DFT results

CdI2 (cadmium(II) iodide) [P-3m1], free-standing 2D crystal, 1-layer-thick film by HSE06+D3 => electron affinity 3.54 eV
Co3PdNi2 (101) [P4/mmm], 7.3 Å thick layer by GGA-PBEsol => work function 4.69 eV